Relaxed structures from a DFT study of cyclo[CH2CH2CH2CH2CH2] adsorbed on Al-terminated NiAl(100)

They can include metastable forms and reference structures, such as a clean host or a free molecule. Learned potentials proposed many of the starting structures, and made any amorphous part.

A slab (Al48C5H10Ni36), relaxed in rev-vdW-DF2 with the first 48 atoms held:
99
Lattice="10.3862 0 0 -3.9947 9.5872 0 0 0 27.5" pbc="T T F"
Al 1.997 0.4 6
Al 5.992 1.198 6
Al -0.399 1.997 6
Al 3.595 2.796 6
Al 7.59 3.595 6
Al 1.198 4.394 6
Al 5.193 5.193 6
Al -1.198 5.992 6
Al 2.796 6.791 6
Al 6.791 7.59 6
Al 0.399 8.389 6
Al 4.394 9.188 6
Ni 0 0 7.44
Ni 3.995 0.799 7.44
Ni 7.989 1.598 7.44
Ni 1.598 2.397 7.44
Ni 5.593 3.196 7.44
Ni -0.799 3.995 7.44
Ni 3.196 4.794 7.44
Ni 7.19 5.593 7.44
Ni 0.799 6.392 7.44
Ni 4.794 7.19 7.44
Ni -1.598 7.989 7.44
Ni 2.397 8.788 7.44
Al 1.997 0.4 8.881
Al 5.992 1.198 8.881
Al -0.399 1.997 8.881
Al 3.595 2.796 8.881
Al 7.59 3.595 8.881
Al 1.198 4.394 8.881
Al 5.193 5.193 8.881
Al -1.198 5.992 8.881
Al 2.796 6.791 8.881
Al 6.791 7.59 8.881
Al 0.399 8.389 8.881
Al 4.394 9.188 8.881
Ni 0 0 10.321
Ni 3.995 0.799 10.321
Ni 7.989 1.598 10.321
Ni 1.598 2.397 10.321
Ni 5.593 3.196 10.321
Ni -0.799 3.995 10.321
Ni 3.196 4.794 10.321
Ni 7.19 5.593 10.321
Ni 0.799 6.392 10.321
Ni 4.794 7.19 10.321
Ni -1.598 7.989 10.321
Ni 2.397 8.788 10.321
Al 2.001 0.396 11.777
Al 5.99 1.197 11.774
Al -0.398 1.999 11.771
Al 3.593 2.796 11.772
Al 7.591 3.597 11.774
Al 1.195 4.398 11.779
Al 5.193 5.195 11.771
Al -1.196 5.992 11.775
Al 2.791 6.792 11.779
Al 6.795 7.588 11.777
Al 0.4 8.387 11.775
Al 4.393 9.186 11.771
Ni -0.001 0 13.245
Ni 7.997 1.594 13.239
Ni 5.582 3.203 13.243
Ni 3.202 4.789 13.249
Ni 4.799 7.193 13.248
Ni 3.991 0.814 13.268
Ni 1.598 2.391 13.25
Ni -0.799 3.981 13.272
Ni 7.175 5.59 13.266
Ni 0.804 6.388 13.305
Ni -1.604 7.993 13.284
Ni 2.409 8.793 13.273
Al 1.987 0.406 14.641
Al 6.003 1.215 14.624
Al -0.402 1.989 14.636
Al 3.595 2.8 14.641
Al 7.579 3.58 14.624
Al 1.21 4.379 14.628
Al 5.19 5.192 14.64
Al -1.214 5.979 14.589
Al 2.816 6.786 14.627
Al 6.78 7.596 14.64
Al 0.405 8.407 14.588
Al 4.4 9.193 14.636
H -1.118 6.06 17.085
H 0.425 8.274 17.062
H 0.892 4.905 17.567
H 2.255 6.855 17.612
C -0.862 6.085 18.171
H -1.712 8.124 18.234
C 0.495 8.057 18.155
C 0.587 5.603 18.368
C 1.464 6.885 18.383
C -0.865 7.545 18.634
H 0.817 8.996 18.628
H -1.609 5.453 18.671
H 0.687 5.051 19.315
H 1.976 6.995 19.351
H -0.92 7.593 19.736

A slab (Al48C5H10Ni36), relaxed in rev-vdW-DF2 with the first 48 atoms held:
99
Lattice="10.3862 0 0 -3.9947 9.5872 0 0 0 27.5" pbc="T T F"
Al 1.997 0.4 6
Al 5.992 1.198 6
Al -0.399 1.997 6
Al 3.595 2.796 6
Al 7.59 3.595 6
Al 1.198 4.394 6
Al 5.193 5.193 6
Al -1.198 5.992 6
Al 2.796 6.791 6
Al 6.791 7.59 6
Al 0.399 8.389 6
Al 4.394 9.188 6
Ni 0 0 7.44
Ni 3.995 0.799 7.44
Ni 7.989 1.598 7.44
Ni 1.598 2.397 7.44
Ni 5.593 3.196 7.44
Ni -0.799 3.995 7.44
Ni 3.196 4.794 7.44
Ni 7.19 5.593 7.44
Ni 0.799 6.392 7.44
Ni 4.794 7.19 7.44
Ni -1.598 7.989 7.44
Ni 2.397 8.788 7.44
Al 1.997 0.4 8.881
Al 5.992 1.198 8.881
Al -0.399 1.997 8.881
Al 3.595 2.796 8.881
Al 7.59 3.595 8.881
Al 1.198 4.394 8.881
Al 5.193 5.193 8.881
Al -1.198 5.992 8.881
Al 2.796 6.791 8.881
Al 6.791 7.59 8.881
Al 0.399 8.389 8.881
Al 4.394 9.188 8.881
Ni 0 0 10.321
Ni 3.995 0.799 10.321
Ni 7.989 1.598 10.321
Ni 1.598 2.397 10.321
Ni 5.593 3.196 10.321
Ni -0.799 3.995 10.321
Ni 3.196 4.794 10.321
Ni 7.19 5.593 10.321
Ni 0.799 6.392 10.321
Ni 4.794 7.19 10.321
Ni -1.598 7.989 10.321
Ni 2.397 8.788 10.321
Al 2.001 0.402 11.777
Al 5.989 1.198 11.775
Al -0.398 1.998 11.775
Al 3.596 2.794 11.774
Al 7.587 3.594 11.776
Al 1.202 4.391 11.775
Al 5.192 5.19 11.777
Al -1.197 5.99 11.769
Al 2.796 6.792 11.775
Al 6.789 7.591 11.769
Al 0.4 8.394 11.777
Al 4.39 9.189 11.774
Ni 10.381 0 13.244
Ni -0.799 3.994 13.247
Ni 7.194 5.598 13.242
Ni 0.8 6.387 13.244
Ni 4.792 7.191 13.248
Ni -1.604 7.979 13.242
Ni 3.992 0.794 13.303
Ni 8.001 1.601 13.266
Ni 1.588 2.396 13.277
Ni 5.598 3.203 13.283
Ni 3.193 4.805 13.268
Ni 2.399 8.779 13.276
Al 1.981 0.381 14.625
Al 6.009 1.195 14.591
Al -0.402 1.998 14.645
Al 3.587 2.809 14.588
Al 7.598 3.61 14.637
Al 1.185 4.404 14.631
Al 5.204 5.207 14.636
Al -1.2 5.991 14.629
Al 2.797 6.789 14.645
Al 6.791 7.588 14.629
Al 0.389 8.368 14.626
Al 4.407 9.18 14.632
H 5.849 1.182 17.089
H 3.605 2.686 17.061
H 2.427 0.689 17.59
H 0.41 8.953 17.577
C 5.6 1.113 18.174
C 3.615 2.453 18.152
H 5.645 3.322 18.238
C 4.428 0.134 18.372
C 3.142 1.005 18.372
C 5.068 2.473 18.636
H 2.971 3.206 18.628
H 6.527 0.798 18.676
H 2.611 0.917 19.332
H 0.538 9.18 19.324
H 5.098 2.537 19.738

A slab (Al48C5H10Ni36), relaxed in rev-vdW-DF2 with the first 48 atoms held:
99
Lattice="10.3862 0 0 -3.9947 9.5872 0 0 0 27.5" pbc="T T F"
Al 1.997 0.4 6
Al 5.992 1.198 6
Al -0.399 1.997 6
Al 3.595 2.796 6
Al 7.59 3.595 6
Al 1.198 4.394 6
Al 5.193 5.193 6
Al -1.198 5.992 6
Al 2.796 6.791 6
Al 6.791 7.59 6
Al 0.399 8.389 6
Al 4.394 9.188 6
Ni 0 0 7.44
Ni 3.995 0.799 7.44
Ni 7.989 1.598 7.44
Ni 1.598 2.397 7.44
Ni 5.593 3.196 7.44
Ni -0.799 3.995 7.44
Ni 3.196 4.794 7.44
Ni 7.19 5.593 7.44
Ni 0.799 6.392 7.44
Ni 4.794 7.19 7.44
Ni -1.598 7.989 7.44
Ni 2.397 8.788 7.44
Al 1.997 0.4 8.881
Al 5.992 1.198 8.881
Al -0.399 1.997 8.881
Al 3.595 2.796 8.881
Al 7.59 3.595 8.881
Al 1.198 4.394 8.881
Al 5.193 5.193 8.881
Al -1.198 5.992 8.881
Al 2.796 6.791 8.881
Al 6.791 7.59 8.881
Al 0.399 8.389 8.881
Al 4.394 9.188 8.881
Ni 0 0 10.321
Ni 3.995 0.799 10.321
Ni 7.989 1.598 10.321
Ni 1.598 2.397 10.321
Ni 5.593 3.196 10.321
Ni -0.799 3.995 10.321
Ni 3.196 4.794 10.321
Ni 7.19 5.593 10.321
Ni 0.799 6.392 10.321
Ni 4.794 7.19 10.321
Ni -1.598 7.989 10.321
Ni 2.397 8.788 10.321
Al 2.001 0.396 11.777
Al 5.99 1.197 11.775
Al -0.398 1.999 11.771
Al 3.593 2.796 11.772
Al 7.59 3.597 11.775
Al 1.195 4.398 11.778
Al 5.193 5.196 11.772
Al -1.197 5.992 11.775
Al 2.791 6.793 11.778
Al 6.795 7.588 11.777
Al 0.4 8.387 11.775
Al 4.393 9.186 11.771
Ni 10.385 0.001 13.243
Ni 7.997 1.594 13.24
Ni 1.598 2.392 13.249
Ni 5.582 3.203 13.244
Ni 3.201 4.79 13.249
Ni 4.797 7.193 13.249
Ni 3.991 0.815 13.268
Ni -0.798 3.981 13.273
Ni 7.175 5.591 13.268
Ni 0.803 6.388 13.303
Ni -1.604 7.993 13.286
Ni 2.41 8.794 13.273
Al 1.986 0.407 14.639
Al 6.002 1.215 14.624
Al -0.401 1.989 14.636
Al 3.594 2.801 14.64
Al 7.579 3.581 14.625
Al 1.209 4.38 14.628
Al 5.189 5.193 14.64
Al -1.213 5.979 14.59
Al 2.813 6.787 14.628
Al 6.78 7.598 14.639
Al 0.406 8.408 14.59
Al 4.402 9.193 14.636
H -1.129 6.098 17.086
H 0.36 8.344 17.097
H 0.878 4.933 17.605
H 2.191 6.919 17.584
C -0.889 6.111 18.176
C 0.439 8.103 18.183
H -1.77 8.136 18.267
C 0.563 5.647 18.387
C 1.426 6.938 18.38
H -1.635 5.463 18.658
C -0.914 7.564 18.658
H 0.751 9.034 18.678
H 0.661 5.118 19.348
H 1.97 7.05 19.33
H -0.968 7.596 19.76

A slab (Al48C5H10Ni36), relaxed in rev-vdW-DF2 with the first 48 atoms held:
99
Lattice="10.3862 0 0 -3.9947 9.5872 0 0 0 27.5" pbc="T T F"
Al 1.997 0.4 6
Al 5.992 1.198 6
Al -0.399 1.997 6
Al 3.595 2.796 6
Al 7.59 3.595 6
Al 1.198 4.394 6
Al 5.193 5.193 6
Al -1.198 5.992 6
Al 2.796 6.791 6
Al 6.791 7.59 6
Al 0.399 8.389 6
Al 4.394 9.188 6
Ni 0 0 7.44
Ni 3.995 0.799 7.44
Ni 7.989 1.598 7.44
Ni 1.598 2.397 7.44
Ni 5.593 3.196 7.44
Ni -0.799 3.995 7.44
Ni 3.196 4.794 7.44
Ni 7.19 5.593 7.44
Ni 0.799 6.392 7.44
Ni 4.794 7.19 7.44
Ni -1.598 7.989 7.44
Ni 2.397 8.788 7.44
Al 1.997 0.4 8.881
Al 5.992 1.198 8.881
Al -0.399 1.997 8.881
Al 3.595 2.796 8.881
Al 7.59 3.595 8.881
Al 1.198 4.394 8.881
Al 5.193 5.193 8.881
Al -1.198 5.992 8.881
Al 2.796 6.791 8.881
Al 6.791 7.59 8.881
Al 0.399 8.389 8.881
Al 4.394 9.188 8.881
Ni 0 0 10.321
Ni 3.995 0.799 10.321
Ni 7.989 1.598 10.321
Ni 1.598 2.397 10.321
Ni 5.593 3.196 10.321
Ni -0.799 3.995 10.321
Ni 3.196 4.794 10.321
Ni 7.19 5.593 10.321
Ni 0.799 6.392 10.321
Ni 4.794 7.19 10.321
Ni -1.598 7.989 10.321
Ni 2.397 8.788 10.321
Al 1.995 0.398 11.776
Al 5.995 1.195 11.775
Al -0.4 1.995 11.777
Al 3.597 2.795 11.768
Al 7.59 3.596 11.775
Al 1.196 4.396 11.768
Al 5.194 5.198 11.777
Al -1.203 5.994 11.774
Al 2.8 6.794 11.778
Al 6.788 7.59 11.774
Al 0.401 8.389 11.775
Al 4.395 9.185 11.774
Ni 3.995 0.799 13.245
Ni 1.603 2.404 13.24
Ni 5.594 3.193 13.243
Ni -0.8 3.997 13.247
Ni 3.19 4.784 13.241
Ni 0.794 6.392 13.244
Ni 0.006 0.007 13.285
Ni 7.987 1.609 13.27
Ni 7.193 5.582 13.275
Ni 4.791 7.184 13.302
Ni -1.587 7.993 13.267
Ni 2.386 8.788 13.278
Al 2.007 0.416 14.636
Al 5.977 1.21 14.63
Al -0.387 2.014 14.635
Al 3.594 2.796 14.629
Al 7.59 3.593 14.646
Al 1.199 4.393 14.629
Al 5.183 5.172 14.628
Al -1.186 5.985 14.632
Al 2.781 6.772 14.626
Al 6.808 7.585 14.589
Al 0.396 8.39 14.645
Al 4.385 9.2 14.585
H 4.418 9.144 17.027
H 6.657 7.635 17.076
H 5.217 5.83 17.615
H 3.243 7.159 17.597
C 4.433 8.931 18.124
H 0.073 0.212 18.181
C 6.415 7.59 18.164
C 5.242 6.617 18.389
C 3.958 7.49 18.372
H 7.785 0.109 18.585
C 5.887 8.96 18.6
H 7.344 7.285 18.667
H 3.426 7.421 19.334
H 5.35 6.101 19.355
H 5.923 9.047 19.7

A slab (Al48C5H10Ni36), relaxed in rev-vdW-DF2 with the first 48 atoms held:
99
Lattice="10.3862 0 0 -3.9947 9.5872 0 0 0 27.5" pbc="T T F"
Al 1.997 0.4 6
Al 5.992 1.198 6
Al -0.399 1.997 6
Al 3.595 2.796 6
Al 7.59 3.595 6
Al 1.198 4.394 6
Al 5.193 5.193 6
Al -1.198 5.992 6
Al 2.796 6.791 6
Al 6.791 7.59 6
Al 0.399 8.389 6
Al 4.394 9.188 6
Ni 0 0 7.44
Ni 3.995 0.799 7.44
Ni 7.989 1.598 7.44
Ni 1.598 2.397 7.44
Ni 5.593 3.196 7.44
Ni -0.799 3.995 7.44
Ni 3.196 4.794 7.44
Ni 7.19 5.593 7.44
Ni 0.799 6.392 7.44
Ni 4.794 7.19 7.44
Ni -1.598 7.989 7.44
Ni 2.397 8.788 7.44
Al 1.997 0.4 8.881
Al 5.992 1.198 8.881
Al -0.399 1.997 8.881
Al 3.595 2.796 8.881
Al 7.59 3.595 8.881
Al 1.198 4.394 8.881
Al 5.193 5.193 8.881
Al -1.198 5.992 8.881
Al 2.796 6.791 8.881
Al 6.791 7.59 8.881
Al 0.399 8.389 8.881
Al 4.394 9.188 8.881
Ni 0 0 10.321
Ni 3.995 0.799 10.321
Ni 7.989 1.598 10.321
Ni 1.598 2.397 10.321
Ni 5.593 3.196 10.321
Ni -0.799 3.995 10.321
Ni 3.196 4.794 10.321
Ni 7.19 5.593 10.321
Ni 0.799 6.392 10.321
Ni 4.794 7.19 10.321
Ni -1.598 7.989 10.321
Ni 2.397 8.788 10.321
Al 2.002 0.398 11.778
Al 5.992 1.197 11.774
Al -0.4 1.995 11.771
Al 3.598 2.792 11.776
Al 7.588 3.594 11.774
Al 1.199 4.396 11.771
Al 5.191 5.192 11.771
Al -1.198 5.994 11.775
Al 2.793 6.795 11.778
Al 6.791 7.592 11.772
Al 0.401 8.389 11.775
Al 4.39 9.189 11.779
Ni 1.595 2.398 13.243
Ni -0.791 3.989 13.24
Ni 3.195 4.79 13.244
Ni 7.179 5.598 13.243
Ni 4.8 7.187 13.248
Ni 0.004 0.002 13.252
Ni 3.99 0.806 13.29
Ni 8.005 1.602 13.268
Ni 5.588 3.21 13.27
Ni 0.8 6.378 13.275
Ni -1.614 7.987 13.267
Ni 2.402 8.783 13.3
Al 1.987 0.407 14.641
Al 6.003 1.215 14.585
Al -0.393 2.002 14.637
Al 3.581 2.807 14.638
Al 7.6 3.61 14.624
Al 1.197 4.387 14.636
Al 5.191 5.197 14.64
Al -1.211 5.976 14.623
Al 2.81 6.775 14.629
Al 6.787 7.588 14.64
Al 0.384 8.376 14.587
Al 4.411 9.183 14.631
H 5.83 1.136 17.048
H 0.533 8.359 17.048
H 2.627 7.422 17.628
H 3.778 9.505 17.685
H 3.677 0.778 18.138
C 5.881 0.939 18.146
C 0.74 8.425 18.143
C 2.222 8.097 18.403
C 2.962 9.463 18.427
C 4.562 0.295 18.581
H 6.086 1.911 18.617
H 0.041 7.724 18.623
H 7.418 0.05 19.41
H 2.338 7.573 19.363
H 4.458 0.351 19.678
